Calculated properties

1. Ag2CoSn (Pm): DFT-PBE cell volume per atom 18 Å3/atom
2. Cd₂CrO₄ (I4/mmm, No. 139), at 5 GPa: PET-OMat-S (machine-learned potential) cell volume per atom 12 Å3/atom
3. GaIn₂N₅Sc₂ (R3m, No. 160), +3% uniaxial strain along [0001], other dimensions held: PET-OMat-S (machine-learned potential) energy relative to the unstrained structure 11.53 meV per atom, uniaxial stress σ (positive in tension) 10.37 GPa
4. H₂Sr (Fm3̄m, No. 225): DFT-PBE (remark: without LO-TO splitting) highest optical phonon frequency at Γ 847 1/cm
5. Bi₇Br₃ (C2/m, No. 12), at 3 GPa: DFT-PBEsol cell volume per atom 29 Å3/atom
6. Co₅Nd₂Zn₂ (R3̄m, No. 166): DFT-PBE cell volume per atom 16 Å3/atom
7. Al₈Cu₂IrNi₅ (Cmmm, No. 65), +2% biaxial strain in the (001) plane: DFT-PBEsol DOS near E_F (about ±0.4 eV) 0.366 states/eV per atom, energy relative to the unstrained structure 9.385 meV per atom, average of the two in-plane principal stresses (tension taken as positive) 5.871 GPa
8. AuKTe₅ (Ibam, No. 72): DFT (LDA) (remark: doubtful: it relaxed to a cell whose proportions differ from the given one's by over 8%) heat of formation -0.2 eV/atom
9. CdMnTe2 (P-3m1), -3% uniaxial strain along [0001]: LDA (VWN) net spin moment 1.0 μB per atom
10. Sn₃Y (Pm3̄m, No. 221): DFT-r2SCAN (remark: doubtful) DOS near E_F (about ±0.2 eV) 0.467 states/eV per atom, Fermi-surface average of v_F 7.605 10⁵ m/s
11. C (Fd-3m): PBEsol0 calculated minimum direct band gap 7.655 eV; vs observed: smallest direct gap = 7.12 eV (diamond, natural diamond, onset of direct absorption, optical absorption)
12. NbTe₄W, isolated sheet, +3% uniaxial strain along a shortest lattice vector: DFT (LDA) unit-cell parameter a 3.617 Å, b lattice parameter 6.042 Å, mean nearest-neighbour distance 2.719 Å, height difference Δz between the highest and lowest atoms 3.787 Å, minimum distance from W to its nearest neighbors 2.688 Å, longest W bond length in the first coordination shell 2.740 Å